With transition-state theory with Eckart tunneling on ωB97M-V//ωB97X-D3(BJ), we obtain for the gas-phase protolysis Pt(CH2CHCH2)2 + HBr → Pt(CH2CHCH2)Br + CH3CHCH2 (remark: this method missed its lab check on rates) a base-10 logarithm of the high-pressure-limit probability of reaction per collision at 100 °C of -11.5, a base-10 logarithm of the high-pressure-limit probability of reaction per collision at 200 °C of -9.9, a base-10 logarithm of the high-pressure-limit probability of reaction per collision at 300 °C of -8.8 and a base-10 logarithm of the high-pressure-limit probability of reaction per collision at 400 °C of -8.0.
With HSE06 on r2SCAN geometries, we obtain for an O atom (bonded to 4 Zn; 3.71 Å from the defect) at interstitial H (charge -1; as a hydroxyl; nearest metals Zn at 2.3 Å, Zn at 2.5 Å, Zn at 2.7 Å, In at 2.7 Å and In at 2.7 Å) in amorphous In-Zn-O with In:Zn = 1:3 (remark: such values missed their lab check; a learned potential made the glass; it may ionize in a larger cell; metals trap two of the electrons, and in HSE06 such forms are almost never as stable as charge +1) a ¹⁷O quadrupole coupling constant (C_Q) of 3.55 MHz.